According to PBE, the (11-20) surface of Rb6PAs (P-6m2, #187) (6.1 Å film) (remark: doubtful: the cells may differ in a second way, such as a distortion that only some of them made, so their differences needn't come from the stated change) has a surface energy of 0.1 J/m².
According to PBE, a neutral zinc interstitial (Zn_{i}) in ZnGePAs (R3m, #160) (28-atom cell) has a density of states within about 0.4 eV of the Fermi level of 0.245 states/eV per atom.